Relaxed structures from a DFT study of Au on Si's site next to Sn on Si's site in Si (Fd-3m)

They can include metastable forms and reference structures, such as a clean host or a free molecule. Learned potentials proposed many of the starting structures, and made any amorphous part.

A periodic cell (AuSi214Sn, charge -1), relaxed in HSE06:
216
Lattice="16.3327 0 0 0 0 16.3327 0 -16.3327 0" pbc="T T T"
Si 0.682 -15.651 0.673
Si 11.575 -15.653 0.668
Si 6.144 -15.646 0.688
Si 3.406 -12.921 0.678
Si 8.853 -12.929 0.674
Si 14.293 -12.935 0.666
Si 0.679 -10.205 0.673
Si 6.126 -10.206 0.681
Si 11.57 -10.213 0.674
Si 3.399 -7.482 0.688
Si 8.845 -7.487 0.682
Si 14.286 -7.506 0.686
Si 0.68 -4.767 0.681
Si 6.118 -4.763 0.689
Si 11.563 -4.772 0.685
Si 3.404 -2.041 0.681
Si 8.835 -2.043 0.692
Si 14.289 -2.044 0.675
Si 4.773 -14.283 2.034
Si 10.215 -14.291 2.03
Si 15.654 -14.287 2.032
Si 7.49 -11.568 2.037
Si 12.934 -11.571 2.03
Si 2.048 -11.55 2.029
Si 4.765 -8.842 2.043
Si 10.209 -8.85 2.038
Si 15.652 -8.848 2.041
Si 7.482 -6.124 2.045
Si 12.925 -6.137 2.039
Si 10.194 -3.409 2.037
Si 15.649 -3.405 2.038
Si 2.043 -0.676 2.037
Si 7.483 -0.678 2.044
Si 12.929 -0.681 2.034
Si 2.038 -6.119 2.051
Si 4.756 -3.4 2.051
Si 3.409 -15.642 3.388
Si 8.84 -15.646 3.383
Si 14.289 -15.648 3.394
Si 0.68 -12.902 3.374
Si 6.126 -12.922 3.402
Si 11.571 -12.928 3.391
Si 3.401 -10.195 3.406
Si 8.847 -10.206 3.401
Si 14.288 -10.198 3.389
Si 0.675 -7.483 3.406
Si 6.12 -7.479 3.407
Si 11.563 -7.488 3.406
Si 3.392 -4.754 3.418
Si 8.838 -4.763 3.409
Si 14.284 -4.769 3.393
Si 0.675 -2.036 3.395
Si 6.127 -2.037 3.4
Si 11.549 -2.04 3.38
Si 2.051 -14.251 4.719
Si 15.652 -11.544 4.739
Si 12.9 -3.41 4.728
Si 4.778 -0.666 4.75
Si 10.18 -0.68 4.733
Si 7.494 -14.283 4.755
Si 12.927 -14.286 4.753
Si 4.765 -11.557 4.762
Si 10.213 -11.568 4.757
Si 2.039 -8.836 4.773
Si 7.484 -8.842 4.762
Si 12.928 -8.848 4.762
Si 4.756 -6.117 4.771
Si 10.2 -6.125 4.766
Si 15.644 -6.122 4.766
Si 2.026 -3.384 4.777
Si 7.476 -3.4 4.771
Si 15.651 -0.676 4.755
Si 0.678 -15.584 6.062
Si 6.138 -15.642 6.119
Si 11.527 -15.649 6.077
Si 3.407 -12.919 6.12
Si 8.85 -12.922 6.121
Si 14.295 -12.899 6.086
Si 0.681 -10.207 6.126
Si 6.121 -10.195 6.126
Si 11.568 -10.209 6.125
Si 3.39 -7.465 6.137
Si 8.839 -7.483 6.128
Si 14.285 -7.487 6.128
Si 6.109 -4.754 6.136
Si 11.562 -4.764 6.124
Si 0.656 -4.745 6.136
Si 3.418 -2.019 6.109
Si 8.846 -2.042 6.123
Si 14.23 -2.03 6.073
Si 15.631 -14.262 7.436
Si 15.508 -3.434 7.439
Si 12.868 -0.666 7.424
Si 2.145 -0.506 7.382
Si 4.807 -14.251 7.476
Si 10.208 -14.289 7.477
Si 2.035 -11.577 7.492
Si 7.498 -11.55 7.479
Si 12.932 -11.573 7.479
Si 4.754 -8.836 7.489
Si 10.203 -8.849 7.482
Si 15.65 -8.848 7.488
Si 2.023 -6.101 7.504
Si 7.476 -6.12 7.489
Si 12.908 -6.142 7.489
Si 4.75 -3.384 7.501
Si 10.209 -3.399 7.491
Si 7.49 -0.676 7.484
Si 14.288 -15.684 8.694
Si 8.854 -15.651 8.846
Si 0.681 -12.957 8.846
Si 6.153 -12.902 8.847
Si 11.586 -12.949 8.845
Si 3.401 -10.207 8.846
Si 8.855 -10.206 8.848
Si 14.294 -10.217 8.847
Si 8.846 -4.768 8.848
Si 11.578 -2.043 8.848
Si 3.463 -15.584 8.85
Si 0.673 -7.483 8.854
Si 6.121 -7.483 8.852
Si 11.555 -7.5 8.851
Si 14.234 -4.782 8.87
Si 3.389 -4.744 8.871
Si 6.132 -2.035 8.852
Sn 0.654 -1.906 8.867
Si 2.09 -14.261 10.231
Si 7.495 -14.287 10.205
Si 12.971 -14.347 10.163
Si 10.219 -11.578 10.198
Si 15.658 -11.586 10.202
Si 4.789 -11.544 10.208
Si 12.933 -8.854 10.206
Si 2.04 -8.848 10.209
Si 7.487 -8.848 10.207
Si 10.184 -6.15 10.212
Si 4.76 -6.121 10.216
Si 15.648 -6.118 10.212
Si 7.489 -3.404 10.211
Si 12.885 -3.429 10.249
Si 4.771 -0.676 10.209
Si 10.215 -0.685 10.205
Si 2.085 -3.43 10.35
Au 15.427 -0.474 10.436
Si 14.315 -12.98 11.546
Si 0.832 -15.679 11.577
Si 11.601 -15.677 11.56
Si 6.133 -15.647 11.571
Si 3.441 -12.899 11.565
Si 8.862 -12.935 11.567
Si 0.681 -10.217 11.566
Si 6.139 -10.198 11.572
Si 11.582 -10.226 11.566
Si 3.399 -7.487 11.575
Si 8.841 -7.505 11.574
Si 14.289 -7.487 11.571
Si 0.657 -4.782 11.625
Si 6.134 -4.768 11.576
Si 11.532 -4.798 11.57
Si 14.232 -2.13 11.628
Si 3.452 -2.029 11.63
Si 8.853 -2.044 11.57
Si 4.774 -14.286 12.933
Si 10.231 -14.307 12.912
Si 15.698 -14.343 12.894
Si 2.048 -11.573 12.928
Si 7.498 -11.571 12.925
Si 12.952 -11.603 12.908
Si 10.217 -8.862 12.926
Si 15.653 -8.854 12.927
Si 4.765 -8.848 12.932
Si 7.488 -6.137 12.934
Si 12.925 -6.129 12.935
Si 10.201 -3.414 12.938
Si 7.493 -0.681 12.93
Si 2.038 -6.141 12.951
Si 4.798 -3.409 12.959
Si 15.611 -3.429 12.975
Si 2.103 -0.664 12.992
Si 12.906 -0.732 12.954
Si 8.86 -15.653 14.285
Si 14.301 -15.676 14.26
Si 3.451 -15.649 14.334
Si 0.683 -12.946 14.277
Si 6.137 -12.928 14.288
Si 11.58 -12.942 14.28
Si 3.403 -10.209 14.292
Si 8.853 -10.213 14.29
Si 14.294 -10.226 14.278
Si 0.677 -7.5 14.304
Si 6.121 -7.488 14.297
Si 11.571 -7.498 14.289
Si 3.403 -4.764 14.298
Si 8.842 -4.772 14.297
Si 14.289 -4.798 14.327
Si 0.679 -2.043 14.282
Si 6.146 -2.04 14.31
Si 11.539 -2.05 14.321
Si 7.498 -14.291 15.645
Si 12.948 -14.307 15.63
Si 4.77 -11.568 15.647
Si 10.218 -11.577 15.642
Si 15.662 -11.577 15.642
Si 12.934 -8.862 15.643
Si 15.655 -0.685 15.646
Si 2.051 -14.288 15.653
Si 2.045 -8.849 15.657
Si 7.489 -8.85 15.651
Si 4.761 -6.125 15.659
Si 10.209 -6.134 15.65
Si 15.647 -6.15 15.676
Si 2.036 -3.399 15.651
Si 7.49 -3.409 15.665
Si 12.922 -3.414 15.659
Si 4.794 -0.68 15.68
Si 10.19 -0.687 15.67

A periodic cell (AuSi214Sn, net moment 1 μB), relaxed in HSE06:
216
Lattice="16.3327 0 0 0 0 16.3327 0 -16.3327 0" pbc="T T T"
Si 0.685 -15.655 0.685
Si 11.584 -15.658 0.678
Si 6.136 -15.648 0.684
Si 3.408 -12.925 0.681
Si 8.853 -12.93 0.678
Si 14.298 -12.944 0.678
Si 0.683 -10.206 0.678
Si 6.126 -10.204 0.682
Si 11.569 -10.213 0.678
Si 3.399 -7.474 0.69
Si 8.844 -7.487 0.682
Si 14.287 -7.496 0.684
Si 0.68 -4.763 0.687
Si 6.114 -4.76 0.69
Si 11.565 -4.769 0.681
Si 3.402 -2.041 0.687
Si 8.845 -2.044 0.678
Si 14.294 -2.046 0.685
Si 4.769 -14.288 2.04
Si 10.216 -14.294 2.031
Si 15.656 -14.299 2.049
Si 2.047 -11.559 2.033
Si 7.489 -11.568 2.039
Si 12.933 -11.577 2.031
Si 4.764 -8.84 2.041
Si 10.207 -8.85 2.039
Si 15.653 -8.848 2.037
Si 7.479 -6.124 2.041
Si 12.927 -6.13 2.04
Si 10.198 -3.408 2.034
Si 7.488 -0.681 2.037
Si 12.938 -0.684 2.049
Si 2.04 -6.114 2.057
Si 4.753 -3.4 2.057
Si 15.653 -3.403 2.051
Si 2.042 -0.681 2.051
Si 14.306 -15.666 3.422
Si 3.407 -15.645 3.401
Si 8.844 -15.649 3.386
Si 0.685 -12.915 3.387
Si 6.126 -12.924 3.401
Si 11.573 -12.934 3.394
Si 3.403 -10.198 3.4
Si 8.846 -10.207 3.402
Si 14.288 -10.205 3.386
Si 0.675 -7.486 3.402
Si 6.118 -7.479 3.405
Si 11.564 -7.487 3.401
Si 8.837 -4.763 3.4
Si 14.284 -4.767 3.401
Si 3.385 -4.746 3.433
Si 0.679 -2.04 3.416
Si 6.125 -2.035 3.402
Si 11.555 -2.046 3.387
Si 2.049 -14.266 4.745
Si 15.656 -11.55 4.74
Si 12.907 -3.409 4.746
Si 10.189 -0.684 4.741
Si 7.492 -14.287 4.753
Si 12.932 -14.293 4.757
Si 4.766 -11.557 4.758
Si 10.212 -11.572 4.755
Si 12.926 -8.853 4.753
Si 2.041 -8.839 4.763
Si 7.482 -8.842 4.76
Si 4.757 -6.117 4.77
Si 10.196 -6.127 4.758
Si 15.643 -6.13 4.763
Si 2.023 -3.384 4.808
Si 7.479 -3.402 4.763
Si 4.768 -0.671 4.764
Si 15.666 -0.693 4.801
Si 11.539 -15.651 6.092
Si 0.714 -15.626 6.118
Si 6.136 -15.642 6.12
Si 3.412 -12.917 6.119
Si 8.848 -12.925 6.118
Si 14.29 -12.899 6.091
Si 0.681 -10.204 6.12
Si 6.124 -10.198 6.123
Si 11.564 -10.208 6.118
Si 3.394 -7.476 6.13
Si 8.838 -7.484 6.123
Si 14.281 -7.497 6.119
Si 0.643 -4.76 6.149
Si 6.115 -4.754 6.13
Si 11.557 -4.772 6.119
Si 14.268 -2.075 6.12
Si 8.843 -2.042 6.12
Si 3.398 -2.003 6.15
Si 15.669 -14.241 7.43
Si 12.881 -0.697 7.43
Si 10.203 -14.291 7.478
Si 4.827 -14.227 7.475
Si 2.048 -11.561 7.481
Si 12.93 -11.564 7.478
Si 7.502 -11.549 7.478
Si 10.188 -8.862 7.478
Si 4.76 -8.839 7.484
Si 15.65 -8.848 7.482
Si 12.867 -6.188 7.475
Si 2.027 -6.117 7.491
Si 7.478 -6.12 7.484
Si 15.493 -3.511 7.52
Si 4.756 -3.387 7.491
Si 10.201 -3.408 7.481
Si 7.487 -0.678 7.482
Si 2.147 -0.518 7.52
Au 0.843 -2.203 8.549
Si 14.202 -15.563 8.681
Si 8.847 -15.651 8.844
Si 0.687 -12.919 8.846
Si 6.165 -12.892 8.849
Si 11.56 -12.92 8.835
Si 3.406 -10.202 8.847
Si 8.845 -10.205 8.846
Si 14.29 -10.208 8.844
Si 0.676 -7.49 8.849
Si 6.125 -7.485 8.846
Si 11.531 -7.525 8.849
Si 3.403 -4.764 8.847
Si 8.841 -4.767 8.847
Si 6.129 -2.037 8.849
Si 11.559 -2.047 8.846
Si 3.506 -15.556 8.853
Si 14.196 -4.868 8.853
Si 7.494 -14.287 10.208
Si 12.921 -14.281 10.194
Si 2.108 -14.23 10.202
Si 10.205 -11.566 10.205
Si 15.658 -11.562 10.205
Si 4.787 -11.545 10.207
Si 12.926 -8.855 10.208
Si 2.042 -8.846 10.209
Si 7.485 -8.845 10.207
Si 4.766 -6.127 10.212
Si 10.184 -6.148 10.207
Si 15.64 -6.143 10.211
Si 12.87 -3.469 10.201
Si 7.485 -3.403 10.209
Si 4.781 -0.668 10.21
Si 10.202 -0.686 10.205
Sn 15.666 -0.69 10.156
Si 2.067 -3.43 10.257
Si 11.58 -15.667 11.554
Si 0.837 -15.581 11.625
Si 6.139 -15.649 11.576
Si 3.439 -12.889 11.582
Si 8.858 -12.934 11.569
Si 14.306 -12.94 11.554
Si 0.684 -10.206 11.573
Si 6.136 -10.197 11.575
Si 11.573 -10.219 11.569
Si 3.403 -7.487 11.571
Si 8.837 -7.497 11.575
Si 14.288 -7.5 11.577
Si 0.68 -4.786 11.571
Si 6.126 -4.764 11.571
Si 11.529 -4.8 11.582
Si 14.223 -2.197 11.622
Si 3.423 -2.041 11.57
Si 8.845 -2.045 11.573
Si 4.776 -14.287 12.934
Si 10.223 -14.3 12.925
Si 15.671 -14.291 12.925
Si 2.05 -11.557 12.938
Si 7.495 -11.571 12.929
Si 12.939 -11.583 12.925
Si 10.21 -8.855 12.929
Si 15.652 -8.855 12.938
Si 4.767 -8.843 12.934
Si 2.041 -6.138 12.939
Si 7.483 -6.128 12.934
Si 12.926 -6.136 12.934
Si 4.776 -3.401 12.938
Si 10.197 -3.411 12.938
Si 7.494 -0.68 12.938
Si 12.932 -0.699 12.924
Si 15.662 -3.456 12.966
Si 2.095 -0.69 12.967
Si 8.861 -15.654 14.292
Si 14.31 -15.67 14.274
Si 3.433 -15.649 14.317
Si 0.692 -12.927 14.295
Si 6.135 -12.928 14.293
Si 11.578 -12.939 14.288
Si 3.408 -10.199 14.301
Si 8.85 -10.211 14.292
Si 14.294 -10.221 14.292
Si 0.68 -7.494 14.301
Si 6.122 -7.482 14.298
Si 11.567 -7.496 14.293
Si 3.4 -4.761 14.288
Si 8.838 -4.768 14.301
Si 14.288 -4.794 14.317
Si 11.568 -2.053 14.294
Si 0.683 -2.044 14.291
Si 6.133 -2.041 14.3
Si 12.943 -14.304 15.639
Si 10.214 -11.574 15.647
Si 2.049 -14.293 15.658
Si 7.496 -14.292 15.65
Si 4.77 -11.567 15.652
Si 15.657 -11.575 15.656
Si 12.931 -8.856 15.65
Si 2.045 -8.842 15.662
Si 7.487 -8.847 15.651
Si 4.759 -6.119 15.656
Si 10.207 -6.131 15.652
Si 15.655 -6.141 15.671
Si 2.043 -3.403 15.656
Si 7.482 -3.406 15.661
Si 12.932 -3.409 15.658
Si 4.78 -0.683 15.671
Si 10.215 -0.685 15.656
Si 15.659 -0.687 15.656

A periodic cell (AuSi214Sn, charge +1, net moment 2 μB), relaxed in HSE06:
216
Lattice="16.3327 0 0 0 0 16.3327 0 -16.3327 0" pbc="T T T"
Si 0.682 -15.65 0.681
Si 11.572 -15.652 0.673
Si 6.135 -15.646 0.684
Si 3.408 -12.924 0.682
Si 8.85 -12.928 0.678
Si 14.291 -12.933 0.673
Si 0.682 -10.208 0.68
Si 6.126 -10.206 0.682
Si 11.568 -10.21 0.678
Si 3.403 -7.483 0.688
Si 8.845 -7.487 0.682
Si 14.286 -7.496 0.684
Si 0.68 -4.766 0.684
Si 6.123 -4.763 0.688
Si 11.563 -4.768 0.682
Si 3.406 -2.041 0.684
Si 8.847 -2.042 0.68
Si 14.289 -2.043 0.681
Si 4.77 -14.286 2.038
Si 10.21 -14.291 2.034
Si 15.653 -14.287 2.036
Si 2.047 -11.557 2.035
Si 7.488 -11.568 2.039
Si 12.93 -11.571 2.034
Si 4.765 -8.844 2.044
Si 10.207 -8.848 2.039
Si 15.651 -8.849 2.039
Si 2.041 -6.121 2.048
Si 7.483 -6.126 2.044
Si 12.925 -6.131 2.038
Si 4.761 -3.401 2.048
Si 10.196 -3.407 2.035
Si 15.65 -3.405 2.039
Si 2.044 -0.678 2.039
Si 7.488 -0.679 2.039
Si 12.927 -0.68 2.036
Si 3.406 -15.645 3.394
Si 8.843 -15.646 3.392
Si 14.288 -15.648 3.394
Si 0.679 -12.91 3.381
Si 6.125 -12.924 3.402
Si 11.567 -12.928 3.394
Si 3.403 -10.2 3.404
Si 8.845 -10.206 3.401
Si 14.286 -10.204 3.392
Si 0.679 -7.488 3.4
Si 6.121 -7.482 3.406
Si 11.563 -7.486 3.402
Si 3.397 -4.758 3.413
Si 8.839 -4.763 3.404
Si 14.285 -4.767 3.394
Si 0.678 -2.039 3.394
Si 6.127 -2.04 3.4
Si 11.549 -2.039 3.381
Si 2.051 -14.256 4.729
Si 15.655 -11.552 4.747
Si 12.896 -3.411 4.729
Si 10.192 -0.683 4.747
Si 7.489 -14.286 4.757
Si 12.928 -14.288 4.755
Si 4.766 -11.56 4.761
Si 10.208 -11.569 4.758
Si 2.041 -8.84 4.767
Si 7.483 -8.844 4.762
Si 12.925 -8.85 4.757
Si 4.759 -6.12 4.768
Si 10.199 -6.127 4.761
Si 15.64 -6.133 4.755
Si 2.029 -3.39 4.77
Si 7.479 -3.401 4.767
Si 4.772 -0.668 4.755
Si 15.651 -0.679 4.75
Si 0.673 -15.599 6.068
Si 6.133 -15.645 6.121
Si 11.543 -15.643 6.097
Si 3.406 -12.92 6.121
Si 8.845 -12.924 6.12
Si 14.282 -12.903 6.097
Si 0.68 -10.204 6.122
Si 6.123 -10.2 6.124
Si 11.563 -10.206 6.12
Si 3.397 -7.475 6.13
Si 8.839 -7.483 6.125
Si 14.285 -7.494 6.121
Si 0.672 -4.772 6.116
Si 6.115 -4.758 6.13
Si 11.559 -4.767 6.121
Si 3.411 -2.033 6.116
Si 8.843 -2.041 6.122
Si 14.239 -2.034 6.068
Si 15.662 -14.25 7.448
Si 15.491 -3.485 7.403
Si 12.889 -0.69 7.447
Si 2.125 -0.518 7.402
Si 4.799 -14.256 7.477
Si 10.202 -14.289 7.48
Si 2.045 -11.562 7.482
Si 7.492 -11.557 7.481
Si 12.928 -11.563 7.481
Si 10.196 -8.853 7.481
Si 4.761 -8.84 7.487
Si 15.65 -8.848 7.483
Si 12.896 -6.159 7.477
Si 2.029 -6.118 7.498
Si 7.479 -6.121 7.487
Si 4.757 -3.39 7.498
Si 10.201 -3.406 7.482
Si 7.488 -0.678 7.483
Si 14.229 -15.59 8.718
Si 8.846 -15.65 8.845
Si 0.682 -12.918 8.845
Si 6.146 -12.91 8.848
Si 11.563 -12.924 8.834
Si 3.406 -10.204 8.847
Si 8.847 -10.208 8.846
Si 14.289 -10.207 8.845
Si 0.678 -7.494 8.849
Si 6.128 -7.488 8.848
Si 11.549 -7.506 8.848
Si 8.843 -4.766 8.847
Sn 0.686 -2.046 8.841
Si 6.133 -2.039 8.849
Si 11.558 -2.043 8.845
Si 3.459 -15.599 8.854
Si 3.411 -4.772 8.855
Si 14.239 -4.819 8.854
Si 7.491 -14.287 10.207
Si 12.929 -14.289 10.204
Si 2.08 -14.25 10.198
Si 4.78 -11.552 10.205
Si 10.208 -11.568 10.208
Si 15.654 -11.563 10.206
Si 12.927 -8.852 10.207
Si 2.044 -8.848 10.21
Si 7.488 -8.849 10.209
Si 4.772 -6.133 10.22
Si 10.192 -6.141 10.205
Si 15.651 -6.138 10.209
Si 7.488 -3.405 10.21
Si 12.889 -3.44 10.198
Si 4.777 -0.679 10.209
Si 10.203 -0.682 10.206
Si 2.124 -3.485 10.369
Au 15.458 -0.487 10.402
Si 11.573 -15.661 11.559
Si 0.809 -15.59 11.631
Si 6.133 -15.648 11.572
Si 3.43 -12.903 11.578
Si 8.854 -12.933 11.569
Si 14.301 -12.934 11.559
Si 0.682 -10.207 11.571
Si 6.135 -10.204 11.574
Si 11.572 -10.215 11.569
Si 3.406 -7.494 11.575
Si 8.843 -7.496 11.574
Si 14.288 -7.494 11.572
Si 0.673 -4.819 11.621
Si 6.133 -4.767 11.575
Si 11.542 -4.791 11.578
Si 14.228 -2.169 11.632
Si 3.459 -2.034 11.621
Si 8.846 -2.043 11.571
Si 4.772 -14.288 12.932
Si 10.217 -14.295 12.925
Si 15.656 -14.289 12.931
Si 2.047 -11.563 12.932
Si 7.493 -11.571 12.93
Si 12.935 -11.578 12.925
Si 10.21 -8.854 12.93
Si 15.653 -8.852 12.933
Si 4.77 -8.85 12.935
Si 7.489 -6.131 12.935
Si 12.928 -6.133 12.932
Si 10.202 -3.407 12.932
Si 7.491 -0.68 12.933
Si 12.928 -0.684 12.932
Si 2.051 -6.159 12.964
Si 4.799 -3.411 12.964
Si 15.662 -3.44 12.971
Si 2.08 -0.69 12.971
Si 8.854 -15.652 14.288
Si 14.301 -15.661 14.287
Si 3.43 -15.643 14.317
Si 0.693 -12.924 14.297
Si 6.133 -12.928 14.292
Si 11.574 -12.934 14.286
Si 3.407 -10.206 14.297
Si 8.85 -10.21 14.292
Si 14.291 -10.215 14.288
Si 0.679 -7.506 14.311
Si 6.125 -7.486 14.297
Si 11.568 -7.494 14.292
Si 3.406 -4.767 14.301
Si 8.845 -4.768 14.297
Si 14.282 -4.791 14.317
Si 11.563 -2.054 14.297
Si 0.682 -2.043 14.302
Si 6.146 -2.039 14.311
Si 7.493 -14.291 15.65
Si 12.935 -14.295 15.643
Si 10.211 -11.572 15.648
Si 12.93 -8.854 15.65
Si 2.047 -14.289 15.658
Si 4.77 -11.569 15.652
Si 15.652 -11.568 15.652
Si 2.047 -8.853 15.664
Si 7.488 -8.848 15.653
Si 4.766 -6.127 15.661
Si 10.208 -6.13 15.652
Si 15.655 -6.141 15.668
Si 2.045 -3.406 15.659
Si 7.492 -3.407 15.664
Si 12.928 -3.407 15.658
Si 4.78 -0.683 15.668
Si 10.208 -0.68 15.652
Si 15.654 -0.682 15.657

A periodic cell (AuSi214Sn, net moment 1 μB), relaxed in HSE06:
216
Lattice="16.3327 0 0 0 0 16.3327 0 -16.3327 0" pbc="T T T"
Si 0.682 -15.652 0.679
Si 11.57 -15.653 0.672
Si 6.135 -15.649 0.675
Si 3.407 -12.927 0.676
Si 8.847 -12.93 0.673
Si 14.29 -12.934 0.671
Si 0.68 -10.209 0.679
Si 6.125 -10.207 0.68
Si 11.566 -10.213 0.675
Si 3.402 -7.484 0.688
Si 8.845 -7.487 0.683
Si 14.284 -7.506 0.695
Si 0.681 -4.768 0.688
Si 6.124 -4.763 0.689
Si 11.559 -4.767 0.686
Si 3.411 -2.042 0.688
Si 8.844 -2.041 0.681
Si 14.288 -2.044 0.681
Si 4.774 -14.286 2.032
Si 10.206 -14.292 2.031
Si 15.653 -14.288 2.035
Si 2.048 -11.558 2.03
Si 7.488 -11.568 2.037
Si 12.929 -11.571 2.031
Si 4.765 -8.844 2.044
Si 10.208 -8.848 2.04
Si 15.652 -8.85 2.038
Si 7.484 -6.125 2.046
Si 12.924 -6.13 2.041
Si 10.192 -3.406 2.038
Si 15.65 -3.404 2.041
Si 2.046 -0.677 2.039
Si 7.484 -0.679 2.039
Si 12.926 -0.68 2.036
Si 2.043 -6.121 2.051
Si 4.765 -3.4 2.054
Si 3.411 -15.644 3.39
Si 8.84 -15.647 3.392
Si 14.287 -15.647 3.394
Si 0.68 -12.907 3.378
Si 6.126 -12.924 3.4
Si 11.564 -12.928 3.39
Si 3.402 -10.2 3.403
Si 8.845 -10.205 3.401
Si 14.284 -10.193 3.382
Si 0.678 -7.489 3.399
Si 6.12 -7.481 3.407
Si 11.561 -7.483 3.405
Si 3.398 -4.755 3.416
Si 8.837 -4.761 3.41
Si 14.284 -4.764 3.397
Si 0.678 -2.036 3.395
Si 6.129 -2.037 3.408
Si 11.547 -2.038 3.383
Si 2.055 -14.255 4.722
Si 15.655 -11.53 4.725
Si 12.898 -3.404 4.732
Si 10.193 -0.676 4.749
Si 7.487 -14.286 4.758
Si 12.925 -14.282 4.75
Si 4.767 -11.559 4.76
Si 10.207 -11.568 4.757
Si 2.043 -8.836 4.767
Si 7.484 -8.842 4.763
Si 12.924 -8.846 4.758
Si 4.761 -6.116 4.772
Si 10.2 -6.121 4.766
Si 15.64 -6.134 4.753
Si 2.027 -3.388 4.773
Si 7.484 -3.397 4.777
Si 4.768 -0.669 4.761
Si 15.652 -0.675 4.752
Si 0.674 -15.586 6.063
Si 6.131 -15.646 6.126
Si 11.552 -15.646 6.1
Si 3.407 -12.919 6.12
Si 8.846 -12.925 6.121
Si 14.281 -12.866 6.061
Si 0.681 -10.2 6.119
Si 6.124 -10.198 6.124
Si 11.559 -10.202 6.12
Si 3.398 -7.471 6.132
Si 8.837 -7.478 6.127
Si 14.284 -7.491 6.124
Si 0.668 -4.774 6.114
Si 6.112 -4.751 6.137
Si 11.563 -4.762 6.126
Si 3.397 -2.023 6.125
Si 8.855 -2.038 6.132
Si 14.236 -2.025 6.075
Si 15.659 -14.187 7.39
Si 15.488 -3.492 7.396
Si 2.096 -0.525 7.416
Si 4.79 -14.261 7.482
Si 10.207 -14.287 7.478
Si 2.05 -11.555 7.482
Si 7.49 -11.558 7.481
Si 12.925 -11.558 7.475
Si 4.766 -8.834 7.487
Si 10.192 -8.85 7.481
Si 15.65 -8.847 7.484
Si 12.897 -6.156 7.483
Si 2.028 -6.115 7.5
Si 7.484 -6.111 7.491
Si 4.747 -3.385 7.503
Si 10.228 -3.388 7.499
Si 7.491 -0.676 7.488
Si 12.926 -0.647 7.462
Si 14.326 -15.544 8.687
Si 8.857 -15.652 8.847
Si 0.684 -12.913 8.834
Si 6.144 -12.914 8.848
Si 11.569 -12.924 8.837
Si 3.411 -10.2 8.846
Si 8.843 -10.206 8.846
Si 14.288 -10.207 8.844
Si 11.546 -7.505 8.85
Si 8.855 -4.756 8.85
Si 3.439 -15.6 8.856
Si 0.678 -7.493 8.852
Si 6.129 -7.48 8.85
Si 3.398 -4.764 8.864
Si 14.236 -4.814 8.862
Sn 0.63 -2.032 8.859
Si 6.129 -2.035 8.852
Si 11.607 -2.029 8.859
Si 2.044 -14.269 10.206
Si 7.493 -14.292 10.206
Si 12.955 -14.294 10.169
Si 4.774 -11.561 10.206
Si 10.208 -11.568 10.201
Si 15.654 -11.565 10.203
Si 12.926 -8.851 10.207
Si 2.046 -8.849 10.211
Si 7.483 -8.849 10.209
Si 4.768 -6.127 10.219
Si 10.193 -6.139 10.212
Si 15.652 -6.136 10.213
Si 7.491 -3.4 10.211
Si 12.925 -3.428 10.24
Si 4.764 -0.679 10.209
Si 10.222 -0.682 10.206
Si 2.098 -3.474 10.364
Au 15.355 -0.52 10.369
Si 11.614 -15.671 11.549
Si 6.129 -15.651 11.569
Si 0.73 -15.625 11.593
Si 3.412 -12.917 11.567
Si 8.863 -12.941 11.566
Si 14.297 -12.938 11.553
Si 0.682 -10.209 11.569
Si 6.135 -10.213 11.572
Si 11.569 -10.215 11.567
Si 3.412 -7.498 11.577
Si 8.84 -7.496 11.573
Si 14.287 -7.494 11.574
Si 0.675 -4.826 11.634
Si 6.131 -4.762 11.575
Si 11.551 -4.788 11.575
Si 3.44 -2.032 11.621
Si 8.857 -2.041 11.569
Si 14.326 -2.204 11.674
Si 4.761 -14.294 12.927
Si 10.239 -14.309 12.912
Si 15.652 -14.291 12.929
Si 2.044 -11.568 12.929
Si 7.496 -11.581 12.926
Si 12.936 -11.579 12.92
Si 4.774 -8.856 12.934
Si 10.206 -8.857 12.929
Si 15.653 -8.853 12.933
Si 7.487 -6.129 12.935
Si 12.925 -6.138 12.938
Si 10.208 -3.41 12.933
Si 2.043 -0.681 12.95
Si 7.493 -0.681 12.929
Si 12.957 -0.719 12.924
Si 2.055 -6.166 12.966
Si 15.659 -3.499 13.033
Si 4.791 -3.406 12.959
Si 3.412 -15.654 14.303
Si 8.863 -15.654 14.28
Si 14.297 -15.668 14.282
Si 0.685 -12.928 14.293
Si 6.129 -12.935 14.285
Si 11.576 -12.938 14.283
Si 3.407 -10.212 14.294
Si 8.847 -10.215 14.29
Si 14.29 -10.216 14.286
Si 0.68 -7.51 14.314
Si 6.126 -7.488 14.297
Si 11.564 -7.498 14.292
Si 3.408 -4.768 14.302
Si 8.846 -4.767 14.296
Si 0.684 -2.054 14.307
Si 11.57 -2.051 14.294
Si 6.144 -2.039 14.307
Si 14.281 -4.827 14.354
Si 7.496 -14.295 15.64
Si 12.936 -14.301 15.641
Si 4.771 -11.573 15.648
Si 10.211 -11.576 15.644
Si 12.929 -8.856 15.65
Si 2.044 -14.291 15.652
Si 15.652 -11.57 15.651
Si 2.048 -8.858 15.663
Si 7.488 -8.85 15.653
Si 15.655 -6.163 15.691
Si 4.767 -6.127 15.661
Si 10.207 -6.13 15.652
Si 2.05 -3.406 15.665
Si 7.49 -3.407 15.662
Si 12.926 -3.413 15.662
Si 4.773 -0.681 15.66
Si 10.209 -0.687 15.651
Si 15.655 -0.685 15.655
